Calculated properties

| Crystal | System | Method | Result |
|---|---|---|---|
| second transition state in the aqueous cleavage of the Si-N bond of SiF2-NH in the ring SiF2NH(SiH2NH)3 (a cluster model of silicon nitride) by OH⁻ | 3 further explicit waters, etchant at 1 mol/L, associative path; at this point: 2 H transfers | B3LYP-D4/C-PCM | Si–N distance to the leaving group 1.725 Å; imaginary frequency magnitude 582 cm⁻¹ |
| intermediate 2 of the Si(CH3)(NH2)2-NHSiH3 + H2PO4⁻ reaction in water (Si–N scission, cluster model of SiCN) | 3 further explicit waters, etchant at 1 mol/L, associative path; at this point: adduct | B3LYP-D4/C-PCM | Si–N distance to the leaving group 2.025 Å; Si–O distance to the incoming group 1.680 Å; bond angle between the newly attached and departing groups 86 deg |